DFT results

Compound & Case & Method & Remark & Zr 3d5/2 binding energy shift relative to the substrate peak [eV] & Zr 3d5/2 initial-state shift vs. the substrate line [eV] & Final-state relaxation term in BE(Zr 3d5/2) − BE(substrate Zr 3d5/2) [eV] \\
\hline
clean monoclinic ZrO2(-111) slab & surface Zr atom (bonded to 6 O and H; 1.4 Å below the adsorbate-free surface's top heavy atom) beside intact adsorbed SiHMe3, coverage 0.75 per nm² & r2SCAN ΔSCF on r2SCAN+rVV10 geometries & its lab check passed, but had no case like this; at best metastable, as a reacted form is lower; less sure for a transition metal in a compound & -0.01 & -0.03 & 0.02 \\